TM gives orthorhombic CrPt (Pmma, No. 51) (remark: not the ground state; doubtful) a ΔH_f of -0.15 eV atom⁻¹.

r2SCANh predicts that tetragonal CsNa2AgO2 (I4/mmm, No. 139) has a theoretical direct band gap of 3.397 eV.